At the LDA level, delta-Sb₂Te shows a density of states within about 0.2 eV of the Fermi level of 0.090 states/eV per atom.
According to LDA, monoclinic AgTaWMo [No. 6] has a density of states within about 0.2 eV of the Fermi level of 0.793 states/eV per atom and a mean Fermi velocity of 3.527 10⁵ m/s.